Calculated properties

HSE06 gives Ag3In3Te5Se in Cm a ΔE_f of -0.28 eV per atom.

PET-MAD-S 1.6 (machine-learned potential) gives MoNb6Pd in I4/mmm a ΔE_f of -0.08 eV per atom.

PET-MAD-S 1.6 (machine-learned potential) predicts that LiCuAl2Se4 in I-4 has a ΔE_f of -1.01 eV per atom.

HSE06 gives SrAs2 in P21/m (remark: doubtful: it includes the strain energy of another functional's geometry) a ΔE_f of -0.84 eV per atom.

r²SCAN gives Sr2PtI in No. 11 a ΔE_f of -1.30 eV per atom.

optB86b-vdW predicts that TiNbSi2 in No. 26 (remark: doubtful: it includes the strain energy of another functional's geometry) has a ΔE_f of -0.67 eV per atom.

HSE06 gives LiAgAl2S4 in I-4 a ΔE_f of -1.17 eV per atom.

rVV10 predicts that Hg2At3Br in No. 8 has a ΔE_f of -0.41 eV per atom.

PET-OMat-S (machine-learned potential) predicts that LaPtNiZn in R3m has a ΔE_f of -0.66 eV per atom.

WC predicts that CaHgO2 in No. 166 has a ΔE_f of -1.88 eV per atom.

optB88-vdW predicts that SnPb3STeSe2 in No. 25 (remark: doubtful: it includes the strain energy of another functional's geometry) has a ΔE_f of -0.52 eV per atom.

PBEsol gives Mg2Si2AsP3 in No. 5 a ΔE_f of -0.38 eV per atom.

HSE06 gives Nb2As in No. 139 a ΔE_f of -0.58 eV per atom.

TM predicts that Mg3CdSTe3 in No. 160 has a ΔE_f of -0.82 eV per atom.

optB88-vdW predicts that Sc4SiSeS2 in P2/m (remark: doubtful: it includes the strain energy of another functional's geometry) has a ΔE_f of -1.75 eV per atom.

optB88-vdW gives PbZn3Te4 in P-43m a ΔE_f of -0.33 eV per atom.

mBEEF gives Rb5NaSOTe in P4mm a ΔE_f of -1.13 eV per atom.

MACE-MPA-0 (machine-learned potential) gives VPd in P4/mmm a ΔE_f of -0.19 eV per atom.

AM05 predicts that Ta2WCu in No. 225 has a ΔE_f of 0.13 eV per atom.

r²SCAN gives CdAl2Te2Se2 in No. 5 a ΔE_f of -0.77 eV per atom.

PET-MAD-S 1.6+D3(BJ) (machine-learned potential) gives MgCd4Hg3Se8 in No. 156 a ΔE_f of -0.64 eV per atom.

r²SCAN+D3(BJ) predicts that La4O2Te3S in Cm (remark: doubtful: it includes the strain energy of another functional's geometry) has a ΔE_f of -2.65 eV per atom.

PBEsol predicts that Mg2CdZn2S5 in No. 119 has a ΔE_f of -1.02 eV per atom.

r²SCAN predicts that WGeSi in No. 107 has a ΔE_f of -0.06 eV per atom.

PBEsol predicts that ZrInAl2 in No. 119 has a ΔE_f of -0.40 eV per atom.

r²SCAN gives TiAg2Al3 in No. 6 a ΔE_f of -0.15 eV per atom.

HSE06 predicts that Zr6PdSb in Pm-3 (remark: doubtful: it includes the strain energy of another functional's geometry) has a ΔE_f of -0.42 eV per atom.

r²SCAN+rVV10 predicts that Mg4Bi2O in No. 139 has a ΔE_f of -0.98 eV per atom.

PBEsol predicts that K2BaMoWO8 in R3m has a ΔE_f of -2.40 eV per atom.

r²SCAN predicts that Al5Sb3Se3 in No. 25 has a ΔE_f of -0.56 eV per atom.

PBEsol gives RhCu5 in No. 65 a ΔE_f of 0.03 eV per atom.

HSE06 predicts that LiIrTe2 in P-3m1 has a ΔE_f of -0.70 eV per atom.